Simulation summary

compound	system	functional	remark	d$_{min}$(W–W) [Å]	maximum W–W bond length [Å]	shortest W–C bond length to the adsorbate [Å]	longest surface–adsorbate W–C bond [Å]
clean W(110)	surface W atom (bonded to 10 W, and to 2 C of the adsorbate; 0.1 Å above the adsorbate-free surface's top heavy atom; one of 2 alike) beside intact adsorbed PhSH, 0.88 nm⁻² coverage	r²SCAN+rVV10	at best metastable, as a reacted form is lower	2.75	3.17	2.27	2.57